Relaxed structures from a DFT study of Si on Al's site next to Zr on Al's site in AlN (P63mc)

They can include metastable forms and reference structures, such as a clean host or a free molecule. Learned potentials proposed many of the starting structures, and made any amorphous part.

A periodic cell (Al148N150SiZr, charge +2), relaxed in HSE06:
300
Lattice="15.5237 0 0 -7.7618 13.4439 0 0 0 14.9044" pbc="T T T"
Al -0.023 1.795 0
Al 3.017 1.78 0.009
Al 9.395 1.801 0.005
Al 12.436 1.794 -0.001
Al 4.624 4.552 0.005
Al 7.805 4.554 0.003
Al 3.094 7.187 0
Al -4.652 9.828 0.01
Al -1.569 9.836 0.006
Al 1.556 9.846 0.003
Al 7.759 9.859 -0.001
Si -3.15 12.489 0.007
Al 0.03 12.504 0.011
Al -6.227 12.553 0.004
N -3.112 12.543 1.782
N 0 1.792 1.895
N 3.104 1.786 1.891
N 9.314 1.792 1.894
N 12.42 1.793 1.895
N -1.551 4.481 1.892
N 1.557 4.478 1.891
N 4.658 4.483 1.894
N 7.762 4.484 1.894
N 10.865 4.481 1.893
N -3.104 7.17 1.893
N -0.001 7.172 1.891
N 3.102 7.172 1.896
N 6.209 7.17 1.894
N 9.317 7.174 1.894
N -4.655 9.857 1.895
N -1.557 9.863 1.891
N 1.548 9.859 1.897
N 4.655 9.859 1.894
N 7.763 9.859 1.895
N -6.206 12.548 1.891
N -0.008 12.549 1.891
N 3.099 12.548 1.893
N 6.21 12.548 1.892
N 6.209 1.791 1.95
Al 1.537 0.895 2.495
Al 4.627 0.892 2.511
Al 7.796 0.884 2.524
Al 10.877 0.894 2.491
Al 13.97 0.895 2.486
Al -0.002 3.587 2.484
Al 3.101 3.591 2.491
Al 6.211 3.628 2.523
Al 9.32 3.59 2.492
Al 12.422 3.586 2.484
Al -1.551 6.272 2.483
Al 1.551 6.275 2.482
Al 4.654 6.286 2.491
Al 7.764 6.286 2.49
Al 10.868 6.274 2.485
Al -3.106 8.953 2.491
Al 0.002 8.957 2.486
Al 3.105 8.964 2.487
Al 6.207 8.966 2.484
Al 9.308 8.96 2.489
Al -4.682 11.634 2.485
Al -1.543 11.637 2.484
Al 1.561 11.644 2.491
Al 7.754 11.648 2.485
Al 4.657 11.651 2.482
N 1.554 0.896 4.383
N 4.654 0.882 4.381
N 7.763 0.895 4.398
N 10.863 0.897 4.384
N 13.971 0.896 4.38
N 0.001 3.584 4.378
N 3.109 3.58 4.384
N 6.208 3.586 4.399
N 9.311 3.584 4.386
N 12.418 3.585 4.379
N -1.553 6.274 4.378
N 1.551 6.273 4.378
N 4.656 6.272 4.384
N 7.762 6.273 4.383
N 10.866 6.274 4.379
N -3.105 8.963 4.38
N -0.004 8.966 4.378
N 3.102 8.964 4.381
N 6.209 8.964 4.379
N 9.315 8.966 4.381
N -4.647 11.658 4.368
N -1.565 11.661 4.368
N 1.545 11.654 4.382
N 4.655 11.653 4.377
N 7.764 11.653 4.378
Al -0.004 1.795 4.97
Al 3.098 1.792 4.982
Al 6.209 1.792 4.981
Al 9.32 1.795 4.985
Al 12.42 1.794 4.968
Al -1.552 4.482 4.966
Al 1.55 4.483 4.969
Al 4.653 4.486 4.985
Al 7.766 4.486 4.984
Al 10.869 4.483 4.969
Al -3.104 7.167 4.969
Al -0.001 7.169 4.967
Al 3.101 7.172 4.968
Al 6.209 7.173 4.97
Al 9.316 7.171 4.97
Al -4.657 9.856 4.968
Al -1.555 9.856 4.968
Al 1.551 9.857 4.97
Al 4.656 9.86 4.967
Al 7.76 9.859 4.969
Al -6.213 12.548 4.969
Al -3.108 12.542 4.997
Al -0.001 12.545 4.982
Al 3.105 12.547 4.971
Al 6.208 12.548 4.968
N 0.001 1.792 6.865
N 3.107 1.79 6.876
N 6.206 1.791 6.879
N 9.31 1.791 6.88
N 12.418 1.793 6.864
N -1.552 4.482 6.863
N 1.552 4.481 6.864
N 4.658 4.48 6.879
N 7.759 4.48 6.879
N 10.867 4.482 6.864
N -3.105 7.172 6.865
N -0.001 7.171 6.863
N 3.103 7.17 6.864
N 6.209 7.172 6.864
N 9.315 7.171 6.864
N -4.657 9.861 6.862
N -1.554 9.862 6.862
N 1.549 9.86 6.865
N 4.656 9.86 6.863
N 7.762 9.86 6.864
N -6.209 12.546 6.863
N -3.106 12.55 6.885
N -0.005 12.549 6.877
N 3.103 12.547 6.865
N 6.209 12.547 6.864
Al 13.97 0.896 7.448
Al -0.002 3.586 7.45
Al 12.42 3.586 7.449
Al -1.552 6.273 7.45
Al 1.55 6.275 7.45
Al 10.867 6.275 7.45
Al 3.104 8.964 7.448
Al 6.208 8.965 7.449
Al 9.312 8.963 7.449
Al 4.657 11.651 7.45
Al 1.547 0.894 7.452
Al 4.657 0.9 7.47
Al 7.759 0.897 7.468
Al 10.871 0.894 7.451
Al 3.099 3.588 7.454
Al 6.209 3.585 7.467
Al 9.319 3.589 7.453
Al 4.656 6.281 7.45
Al 7.761 6.28 7.451
Al -3.106 8.962 7.451
Al -0.001 8.961 7.45
Al -4.666 11.647 7.455
Al -1.551 11.645 7.458
Al 1.555 11.649 7.452
Al 7.759 11.651 7.45
N 10.869 0.894 9.348
N 13.97 0.895 9.346
N -0.001 3.585 9.348
N 9.318 3.588 9.349
N 12.42 3.586 9.347
N -1.552 6.274 9.348
N 1.551 6.274 9.348
N 4.656 6.28 9.346
N 7.761 6.28 9.347
N 10.867 6.275 9.348
N 3.104 8.965 9.345
N 6.208 8.965 9.347
N 9.314 8.965 9.347
N 4.656 11.652 9.348
N 1.549 0.892 9.352
N 4.659 0.9 9.382
N 7.754 0.898 9.385
N 3.099 3.586 9.351
N 6.209 3.58 9.381
N -3.106 8.964 9.352
N -0.003 8.963 9.35
N -4.665 11.647 9.35
N -1.553 11.645 9.353
N 1.552 11.651 9.351
N 7.761 11.652 9.35
Al -0.007 1.794 9.928
Al 3.088 1.799 9.926
Al 9.329 1.8 9.923
Al 12.422 1.794 9.928
Al -1.553 4.482 9.931
Al 1.546 4.485 9.933
Al 4.644 4.494 9.922
Al 7.774 4.493 9.922
Al 10.873 4.485 9.932
Al -3.104 7.167 9.93
Al -0.001 7.169 9.932
Al 3.101 7.175 9.928
Al 6.208 7.176 9.93
Al 9.317 7.173 9.929
Al -4.66 9.853 9.931
Al -1.553 9.851 9.935
Al 1.553 9.855 9.929
Al 4.656 9.86 9.93
Al 7.759 9.859 9.93
Al -6.216 12.545 9.933
Al -3.11 12.532 9.907
Al 0.001 12.533 9.927
Al 3.107 12.546 9.931
Al 6.207 12.548 9.931
Al 6.207 1.795 9.962
N -0.006 1.794 11.827
N 3.088 1.793 11.832
N 9.331 1.8 11.822
N 12.423 1.795 11.827
N -1.551 4.482 11.831
N 1.551 4.482 11.836
N 4.64 4.497 11.82
N 7.778 4.497 11.82
N 10.871 4.484 11.832
N -3.103 7.17 11.83
N -0.002 7.172 11.833
N 3.098 7.176 11.827
N 6.209 7.173 11.83
N 9.321 7.177 11.828
N -4.657 9.858 11.838
N -1.556 9.862 11.845
N 1.55 9.855 11.828
N 4.655 9.86 11.829
N 7.762 9.859 11.83
N -6.204 12.543 11.844
N -3.113 12.525 11.805
N -0.008 12.527 11.837
N 3.101 12.547 11.833
N 6.21 12.547 11.832
N 6.197 1.79 11.947
Al 4.598 0.85 12.343
Al 1.528 0.895 12.409
Al 7.817 0.871 12.359
Al 10.884 0.895 12.41
Al 13.969 0.896 12.412
Al -0.004 3.586 12.413
Al 3.099 3.59 12.407
Al 9.324 3.593 12.408
Al 12.423 3.586 12.414
Al 6.209 3.657 12.356
Al -1.552 6.272 12.414
Al 1.551 6.277 12.413
Al 4.649 6.295 12.409
Al 7.768 6.294 12.409
Al 10.869 6.276 12.413
Al -3.107 8.953 12.413
Al 0.002 8.96 12.413
Al 3.104 8.964 12.412
Al 6.207 8.967 12.413
Al 9.31 8.964 12.411
Al -4.659 11.64 12.39
Al -1.569 11.648 12.389
Al 1.561 11.636 12.41
Al 4.658 11.649 12.414
Al 7.756 11.646 12.413
N 4.511 0.7 14.297
N 7.89 0.829 14.273
N 1.517 0.885 14.309
N 10.897 0.89 14.31
N 13.972 0.891 14.311
N 0.004 3.583 14.314
N 3.129 3.559 14.316
N 9.31 3.585 14.315
N 12.422 3.585 14.315
N 6.213 3.744 14.267
N -1.551 6.275 14.313
N 1.554 6.274 14.315
N 4.645 6.309 14.309
N 7.775 6.315 14.309
N 10.867 6.278 14.314
N -3.107 8.959 14.314
N -0.012 8.979 14.316
N 3.101 8.968 14.312
N 6.21 8.973 14.313
N 9.322 8.983 14.312
N 1.548 11.63 14.312
N 4.659 11.649 14.313
N 7.775 11.648 14.313
N -4.588 11.665 14.345
N -1.657 11.712 14.347
Zr 6.205 1.799 14.801
Al -1.55 4.483 14.9
Al 1.549 4.482 14.9
Al 10.878 4.488 14.901
Al -3.101 7.16 14.902
Al -0.003 7.17 14.9
Al 6.209 7.189 14.901
Al 9.327 7.19 14.903
Al 4.656 9.86 14.901
Al 3.112 12.542 14.9
Al 6.21 12.546 14.899

A periodic cell (Al148N150SiZr, charge +1, net moment 1 μB), relaxed in HSE06:
300
Lattice="15.5237 0 0 -7.7618 13.4439 0 0 0 14.9044" pbc="T T T"
Al 0.026 1.789 0.007
Al 3.115 1.804 0.001
Al 9.297 1.844 0.005
Al 12.435 1.836 0.013
Al -1.541 4.491 0.006
Al 4.656 4.486 -0.001
Al 7.755 4.494 0.002
Al -0.013 7.148 0.005
Al 3.107 7.176 -0.001
Al 6.218 7.154 0.004
Al 1.495 9.791 0.011
Al 4.716 9.819 0.013
Al 7.763 9.848 0.005
Al -4.658 9.858 0.002
Al -0.096 12.547 0.014
Si 6.29 12.534 0.015
Al -6.181 12.572 0.014
Al -3.133 12.551 0.004
N 6.226 12.547 1.792
N 0.002 1.789 1.895
N 3.105 1.796 1.897
N 6.21 1.794 1.896
N 9.312 1.796 1.897
N 12.422 1.785 1.896
N -1.551 4.478 1.901
N 1.552 4.481 1.895
N 4.657 4.484 1.896
N 7.761 4.484 1.899
N 10.869 4.477 1.893
N -3.105 7.167 1.896
N -0.003 7.164 1.902
N 3.105 7.175 1.895
N 6.211 7.17 1.9
N 9.314 7.171 1.894
N -4.659 9.861 1.898
N -1.557 9.857 1.898
N 1.542 9.85 1.902
N 4.667 9.855 1.896
N 7.762 9.863 1.894
N -3.114 12.55 1.901
N -0.017 12.545 1.905
N -6.207 12.553 1.902
N 3.096 12.533 1.968
Al 1.561 0.902 2.493
Al 4.658 0.899 2.487
Al 7.76 0.896 2.489
Al 10.853 0.891 2.492
Al 13.975 0.909 2.481
Al 0.003 3.589 2.487
Al 3.107 3.589 2.486
Al 6.209 3.587 2.484
Al 9.313 3.589 2.488
Al 12.418 3.587 2.49
Al -1.556 6.271 2.49
Al 1.552 6.274 2.485
Al 4.657 6.275 2.485
Al 7.764 6.273 2.488
Al 10.866 6.272 2.482
Al -3.108 8.959 2.485
Al -0.011 8.955 2.494
Al 3.101 8.964 2.488
Al 6.215 8.954 2.495
Al 9.319 8.959 2.486
Al -4.654 11.649 2.493
Al -1.565 11.647 2.494
Al 1.534 11.644 2.508
Al 4.644 11.638 2.481
Al 7.784 11.643 2.486
N 1.553 0.898 4.383
N 4.656 0.897 4.382
N 7.763 0.895 4.387
N 10.867 0.902 4.389
N 13.972 0.883 4.37
N 0.001 3.582 4.381
N 3.105 3.586 4.381
N 6.208 3.586 4.381
N 9.314 3.585 4.384
N 12.421 3.581 4.383
N -1.554 6.271 4.384
N 1.553 6.274 4.381
N 4.657 6.276 4.381
N 7.762 6.275 4.383
N 10.865 6.273 4.379
N -3.108 8.961 4.381
N -0.003 8.96 4.388
N 3.106 8.968 4.385
N 6.211 8.963 4.385
N 9.312 8.964 4.38
N 1.544 11.646 4.399
N -4.661 11.651 4.385
N -1.558 11.65 4.389
N 4.677 11.653 4.375
N 7.755 11.657 4.371
Al 0.002 1.792 4.967
Al 3.107 1.796 4.971
Al 6.208 1.795 4.968
Al 9.314 1.794 4.975
Al 12.417 1.79 4.972
Al -1.552 4.48 4.969
Al 1.554 4.482 4.969
Al 4.657 4.483 4.968
Al 7.761 4.482 4.968
Al 10.866 4.481 4.968
Al -3.107 7.169 4.969
Al -0.001 7.167 4.97
Al 3.105 7.171 4.968
Al 6.21 7.168 4.971
Al 9.315 7.17 4.969
Al -4.658 9.857 4.971
Al -1.557 9.856 4.972
Al 1.549 9.856 4.98
Al 4.661 9.86 4.973
Al 7.762 9.858 4.97
Al -3.108 12.55 4.972
Al -0.005 12.547 4.978
Al 3.106 12.547 4.957
Al 6.211 12.546 4.989
Al -6.209 12.551 4.97
N 0 1.792 6.862
N 3.103 1.794 6.867
N 6.207 1.795 6.863
N 9.317 1.792 6.874
N 12.42 1.79 6.871
N -1.551 4.48 6.865
N 1.552 4.482 6.866
N 4.656 4.483 6.865
N 7.761 4.482 6.864
N 10.867 4.482 6.864
N -3.106 7.17 6.865
N 0 7.168 6.865
N 3.105 7.171 6.864
N 6.209 7.172 6.867
N 9.314 7.172 6.866
N -4.659 9.859 6.867
N -1.556 9.857 6.866
N 1.552 9.86 6.878
N 4.658 9.864 6.872
N 7.763 9.861 6.864
N -6.212 12.549 6.864
N -3.108 12.55 6.867
N 0 12.546 6.877
N 3.107 12.546 6.865
N 6.209 12.547 6.88
Al 7.757 0.899 7.448
Al 9.314 3.589 7.448
Al 12.419 3.588 7.448
Al -1.554 6.274 7.449
Al -0.005 8.96 7.449
Al -1.558 11.649 7.449
Al 1.553 0.898 7.452
Al 4.657 0.898 7.451
Al 10.867 0.892 7.459
Al 13.975 0.901 7.452
Al 0.001 3.586 7.451
Al 3.105 3.587 7.452
Al 6.208 3.587 7.45
Al 1.553 6.274 7.452
Al 4.656 6.274 7.452
Al 7.762 6.275 7.45
Al 10.866 6.274 7.452
Al -3.107 8.961 7.452
Al 3.105 8.96 7.451
Al 6.212 8.963 7.452
Al 9.314 8.962 7.453
Al 7.767 11.649 7.454
Al -4.658 11.651 7.451
Al 1.556 11.654 7.46
Al 4.65 11.653 7.464
N 4.656 0.898 9.349
N 7.755 0.9 9.341
N 13.979 0.901 9.345
N 6.208 3.587 9.348
N 9.314 3.592 9.343
N 12.419 3.589 9.345
N -1.554 6.274 9.346
N 7.762 6.276 9.347
N 10.865 6.274 9.35
N -3.108 8.962 9.349
N -0.007 8.96 9.344
N 3.107 8.96 9.347
N -1.56 11.648 9.344
N 7.767 11.649 9.349
N -4.66 11.652 9.349
N 1.552 0.897 9.353
N 10.869 0.891 9.374
N 0.002 3.584 9.351
N 3.105 3.587 9.35
N 1.553 6.275 9.35
N 4.656 6.276 9.35
N 6.213 8.965 9.352
N 9.312 8.964 9.353
N 1.558 11.656 9.376
N 4.649 11.656 9.374
Al 0.005 1.796 9.936
Al 3.107 1.796 9.933
Al 6.206 1.797 9.934
Al 9.301 1.802 9.918
Al 12.431 1.802 9.922
Al -1.551 4.484 9.93
Al 1.554 4.483 9.935
Al 4.657 4.484 9.934
Al 7.76 4.485 9.93
Al 10.866 4.483 9.933
Al -3.105 7.169 9.933
Al -0.003 7.167 9.93
Al 3.104 7.169 9.938
Al 6.21 7.168 9.931
Al 9.314 7.17 9.934
Al 1.548 9.845 9.919
Al -4.657 9.859 9.933
Al -1.557 9.858 9.932
Al 4.657 9.85 9.93
Al 7.764 9.859 9.937
Al -6.206 12.55 9.933
Al -3.109 12.55 9.931
Al -0.016 12.554 9.919
Al 6.219 12.552 9.911
Al 3.103 12.55 9.976
N 0.001 1.79 11.846
N 3.105 1.797 11.832
N 6.206 1.796 11.833
N 9.293 1.81 11.809
N 12.45 1.803 11.82
N -1.546 4.484 11.827
N 1.553 4.482 11.835
N 4.656 4.485 11.833
N 7.757 4.488 11.827
N 10.869 4.479 11.834
N -3.105 7.169 11.832
N -0.003 7.161 11.827
N 3.105 7.176 11.84
N 6.211 7.169 11.829
N 9.314 7.173 11.834
N 1.541 9.831 11.81
N 4.663 9.847 11.831
N -4.659 9.86 11.832
N -1.557 9.858 11.832
N 7.763 9.87 11.847
N -6.21 12.551 11.838
N -3.116 12.552 11.828
N -0.028 12.555 11.81
N 6.23 12.554 11.801
N 3.109 12.553 11.951
Al 1.562 0.901 12.417
Al 4.656 0.899 12.417
Al 7.757 0.898 12.411
Al 13.98 0.883 12.394
Al 10.862 0.978 12.371
Al 0.001 3.589 12.416
Al 3.107 3.589 12.417
Al 6.208 3.589 12.417
Al 9.305 3.599 12.415
Al 12.43 3.597 12.414
Al -1.554 6.272 12.416
Al 1.551 6.275 12.417
Al 4.657 6.276 12.417
Al 7.762 6.274 12.417
Al 10.867 6.275 12.417
Al -0.015 8.946 12.414
Al 6.218 8.95 12.416
Al -3.109 8.959 12.417
Al 3.101 8.97 12.417
Al 9.318 8.963 12.417
Al 1.479 11.608 12.368
Al 4.723 11.622 12.388
Al -4.658 11.65 12.415
Al -1.573 11.65 12.415
Al 7.767 11.662 12.399
N 10.882 1.105 14.242
N 13.985 0.78 14.349
N 1.562 0.902 14.317
N 4.656 0.898 14.317
N 7.767 0.892 14.316
N -0.004 3.569 14.318
N 3.105 3.59 14.315
N 6.208 3.59 14.317
N 9.299 3.619 14.312
N 12.45 3.601 14.314
N -1.557 6.266 14.315
N 1.553 6.276 14.318
N 4.657 6.281 14.317
N 7.764 6.277 14.314
N 10.866 6.276 14.315
N -0.036 8.918 14.312
N 6.238 8.935 14.313
N -3.117 8.957 14.316
N 3.114 9.002 14.324
N 9.31 8.975 14.317
N 1.318 11.527 14.257
N -4.678 11.65 14.315
N -1.614 11.644 14.314
N 4.97 11.609 14.296
N 7.741 11.711 14.35
Zr 3.045 12.508 14.671
Al 6.207 1.799 14.903
Al 1.556 4.481 14.903
Al 10.869 4.484 14.898
Al -3.106 7.167 14.903
Al 9.314 7.171 14.901
Al -1.57 9.851 14.902

A periodic cell (Al148N150SiZr, net moment 2 μB), relaxed in HSE06:
300
Lattice="15.5237 0 0 -7.7618 13.4439 0 0 0 14.9044" pbc="T T T"
Al 0.017 1.781 0.009
Al 3.111 1.803 0.002
Al 12.421 1.832 0.012
Al 9.282 1.853 0.008
Al -1.542 4.49 0.008
Al 1.552 4.477 -0.001
Al 4.653 4.484 0
Al 7.75 4.496 0.004
Al -0.01 7.149 0.006
Al 6.219 7.145 0.006
Al -3.104 7.167 -0.001
Al 3.105 7.174 0.001
Al 1.498 9.813 0.007
Al 4.726 9.801 0.021
Al 7.761 9.848 0.004
Al -4.654 9.858 0.002
Al -0.078 12.538 0.012
Si 6.301 12.514 0.026
Al -6.174 12.571 0.018
Al -3.13 12.552 0.005
N 6.244 12.547 1.804
N 0.004 1.79 1.898
N 3.105 1.796 1.899
N 6.206 1.795 1.897
N 9.307 1.802 1.903
N 12.428 1.794 1.897
N -1.548 4.48 1.904
N 1.552 4.479 1.897
N 4.655 4.482 1.898
N 7.758 4.485 1.903
N 10.869 4.479 1.894
N -3.104 7.168 1.898
N -0.002 7.163 1.904
N 3.105 7.169 1.899
N 6.212 7.164 1.904
N 9.314 7.17 1.896
N 1.545 9.847 1.902
N 4.671 9.845 1.907
N -4.657 9.86 1.9
N -1.555 9.858 1.897
N 7.765 9.86 1.897
N -6.2 12.553 1.907
N -3.112 12.551 1.903
N -0.017 12.55 1.907
N 3.114 12.541 1.96
Al 1.561 0.901 2.494
Al 4.658 0.899 2.487
Al 7.761 0.896 2.486
Al 10.861 0.881 2.472
Al 13.973 0.906 2.478
Al 0.002 3.588 2.488
Al 3.106 3.588 2.487
Al 6.208 3.586 2.485
Al 9.313 3.588 2.488
Al 12.419 3.588 2.488
Al -1.553 6.273 2.49
Al 1.552 6.273 2.485
Al 4.656 6.273 2.487
Al 7.764 6.272 2.49
Al 10.868 6.272 2.481
Al -3.103 8.96 2.483
Al -0.005 8.959 2.489
Al 3.102 8.964 2.484
Al 6.217 8.953 2.496
Al 9.32 8.958 2.485
Al -4.65 11.649 2.495
Al -1.558 11.649 2.49
Al 4.644 11.646 2.462
Al 7.789 11.641 2.489
Al 1.558 11.657 2.468
N 1.554 0.897 4.385
N 4.655 0.897 4.384
N 7.76 0.898 4.385
N 10.867 0.906 4.38
N 13.974 0.884 4.368
N 0.001 3.582 4.383
N 3.104 3.586 4.384
N 6.207 3.587 4.382
N 9.314 3.589 4.384
N 12.421 3.584 4.383
N -1.554 6.272 4.386
N 1.553 6.272 4.382
N 4.657 6.274 4.384
N 7.763 6.275 4.386
N 10.866 6.274 4.379
N -3.107 8.961 4.381
N -0.004 8.959 4.385
N 3.107 8.964 4.383
N 6.216 8.959 4.388
N 9.315 8.963 4.381
N -1.559 11.65 4.386
N 1.545 11.646 4.381
N 4.682 11.65 4.367
N -4.659 11.65 4.388
N 7.76 11.655 4.374
Al 3.107 12.546 4.934
Al 0 1.791 4.968
Al 3.106 1.795 4.973
Al 6.209 1.794 4.967
Al 9.316 1.793 4.965
Al 12.416 1.79 4.964
Al -1.552 4.48 4.97
Al 1.552 4.481 4.972
Al 4.657 4.482 4.971
Al 7.761 4.482 4.969
Al 10.867 4.482 4.967
Al -3.106 7.169 4.969
Al 0 7.168 4.969
Al 3.105 7.171 4.968
Al 6.21 7.167 4.973
Al 9.316 7.17 4.97
Al -4.656 9.857 4.972
Al -1.555 9.857 4.968
Al 1.55 9.861 4.966
Al 4.662 9.861 4.964
Al 7.764 9.857 4.971
Al -6.208 12.55 4.972
Al -3.105 12.549 4.971
Al 0 12.545 4.964
Al 6.21 12.544 4.982
N 3.106 12.547 6.846
N 0 1.792 6.862
N 3.102 1.794 6.87
N 6.205 1.795 6.862
N 9.315 1.794 6.865
N 12.421 1.791 6.863
N -1.551 4.48 6.866
N 1.551 4.481 6.869
N 4.655 4.483 6.867
N 7.759 4.483 6.865
N 10.867 4.484 6.862
N -3.106 7.17 6.866
N 0 7.167 6.865
N 3.104 7.169 6.863
N 6.208 7.171 6.869
N 9.314 7.172 6.867
N -4.659 9.859 6.869
N -1.556 9.857 6.863
N 1.552 9.858 6.865
N 4.659 9.862 6.863
N 7.764 9.861 6.865
N -6.212 12.549 6.867
N -3.109 12.55 6.867
N -0.002 12.547 6.864
N 6.21 12.546 6.873
Al 7.758 0.898 7.442
Al 10.866 0.89 7.447
Al 13.972 0.898 7.45
Al 9.314 3.587 7.446
Al 12.418 3.586 7.447
Al -0.003 8.962 7.446
Al 3.105 8.962 7.446
Al -1.554 11.65 7.447
Al 1.556 11.655 7.446
Al 1.551 0.897 7.455
Al 4.657 0.898 7.453
Al 0 3.584 7.454
Al 3.104 3.587 7.455
Al 6.208 3.586 7.452
Al -1.553 6.274 7.45
Al 1.553 6.275 7.454
Al 4.655 6.275 7.454
Al 7.761 6.275 7.452
Al 10.866 6.274 7.454
Al -3.105 8.962 7.453
Al 6.209 8.965 7.452
Al 9.314 8.963 7.456
Al 7.763 11.65 7.455
Al -4.658 11.652 7.453
Al 4.647 11.654 7.453
N 4.654 0.898 9.349
N 7.754 0.9 9.333
N 13.975 0.898 9.341
N 6.206 3.587 9.348
N 9.313 3.593 9.34
N 12.418 3.589 9.342
N -1.554 6.273 9.346
N 7.761 6.277 9.348
N -0.007 8.96 9.339
N 3.107 8.961 9.339
N 6.212 8.966 9.349
N -1.56 11.649 9.34
N 7.763 11.65 9.349
N 1.549 0.897 9.355
N 10.867 0.895 9.353
N 0 3.582 9.354
N 3.103 3.587 9.353
N 1.553 6.274 9.352
N 4.654 6.276 9.351
N 10.865 6.275 9.351
N -3.107 8.962 9.35
N 9.312 8.964 9.355
N -4.661 11.652 9.35
N 1.554 11.655 9.351
N 4.645 11.656 9.356
Al -0.004 1.791 9.943
Al 3.104 1.794 9.936
Al 6.208 1.794 9.935
Al 9.303 1.799 9.916
Al 12.425 1.797 9.92
Al -1.553 4.483 9.933
Al 1.551 4.483 9.938
Al 4.656 4.484 9.937
Al 7.76 4.484 9.932
Al 10.865 4.481 9.934
Al -3.105 7.17 9.936
Al -0.002 7.17 9.932
Al 3.104 7.175 9.942
Al 6.208 7.171 9.933
Al 9.313 7.17 9.937
Al -4.657 9.859 9.936
Al -1.553 9.86 9.934
Al 1.55 9.851 9.918
Al 4.654 9.858 9.933
Al 7.76 9.861 9.941
Al -6.211 12.548 9.937
Al -3.107 12.549 9.933
Al 6.207 12.548 9.917
Al -0.009 12.553 9.92
Al 3.096 12.552 9.971
N 3.101 1.795 11.835
N 6.204 1.796 11.833
N 9.29 1.814 11.8
N 12.448 1.808 11.813
N -1.548 4.484 11.828
N 1.549 4.48 11.838
N 4.654 4.485 11.835
N 7.755 4.488 11.827
N 10.868 4.48 11.835
N -3.105 7.169 11.834
N -0.004 7.162 11.827
N 3.104 7.18 11.843
N 6.21 7.169 11.829
N 9.313 7.173 11.836
N 1.542 9.829 11.801
N -4.658 9.86 11.835
N -1.556 9.859 11.833
N 4.666 9.851 11.825
N 7.764 9.868 11.849
N -6.213 12.548 11.84
N 6.22 12.546 11.802
N -3.116 12.551 11.828
N -0.028 12.556 11.803
N -0.01 1.783 11.852
N 3.085 12.565 11.894
Al 1.554 0.898 12.419
Al 4.656 0.897 12.418
Al 7.764 0.893 12.413
Al 13.957 0.867 12.406
Al 10.864 0.97 12.382
Al -0.004 3.583 12.418
Al 3.104 3.588 12.418
Al 6.208 3.588 12.418
Al 9.304 3.594 12.419
Al 12.427 3.592 12.418
Al -1.552 6.273 12.418
Al 1.551 6.278 12.419
Al 4.655 6.279 12.419
Al 7.76 6.274 12.418
Al 10.867 6.274 12.42
Al -3.105 8.962 12.42
Al -0.007 8.952 12.418
Al 3.104 8.989 12.427
Al 6.212 8.955 12.421
Al 9.317 8.964 12.421
Al 1.49 11.608 12.396
Al 4.693 11.634 12.43
Al -4.658 11.651 12.417
Al -1.564 11.654 12.42
Al 7.756 11.662 12.407
N 10.852 1.173 14.239
N 1.561 0.901 14.321
N 4.65 0.899 14.318
N 7.757 0.896 14.317
N -0.006 3.565 14.321
N 3.103 3.588 14.317
N 6.203 3.59 14.319
N 9.288 3.633 14.315
N 12.454 3.607 14.316
N -1.555 6.265 14.317
N 1.552 6.27 14.32
N 4.656 6.275 14.32
N 7.765 6.275 14.316
N 10.868 6.277 14.317
N -0.034 8.91 14.314
N 6.249 8.911 14.316
N -3.113 8.957 14.318
N 3.117 8.988 14.334
N 9.314 8.974 14.32
N 1.281 11.51 14.25
N 5.049 11.534 14.316
N -4.673 11.649 14.317
N -1.621 11.648 14.315
N 13.979 0.768 14.359
N 7.766 11.71 14.355
Zr 3.119 12.53 14.556
Al 6.205 1.796 14.902
Al 10.868 4.48 14.897
Al 9.315 7.17 14.901
Al -1.559 9.856 14.899
